- Pd4Cu3Ga2 (space group I4/mmm, #139): r2SCAN meta-GGA formation energy -0.38 eV per atom
- Ag4HgGe2S7 (space group Cc, #9): r²SCAN+rVV10 formation energy -0.29 eV per atom